Calculated properties

| crystal | space group | case | theory | substitution energy [eV] |
|---|---|---|---|---|
| orthorhombic Y$_{5}$Ge$_{3}$ | Fmmm | As dopant on a Ge site (9-fold site), 1 in 12 | PET-OMat-S (machine-learned potential) | -0.83 |
| TiAl3-type Pd$_{3}$Ta | - | Cd dopant on a Pd site (site 2 of 2), 1 in 27 | hybrid DFT (HSE06) | 1.37 |